Compound & Symmetry & Theory & d ln M/d ln V & K [GPa] \\
\hline
Zr3Fe7B2 & R-3m & DFT (r2SCAN) & 1.31 & 153 \\
Ni3S & C2/m & DFT (r2SCAN) & 4.30 & 150 \\
monoclinic SrVOSe2 & C2/m, #12 & DFT (r2SCAN) & 0.72 & 73.2 \\
orthorhombic yttrium aluminum silicide (Y3Al3Si) & Imm2, #44 & DFT (r2SCAN) & -0.74 & 70.5 \\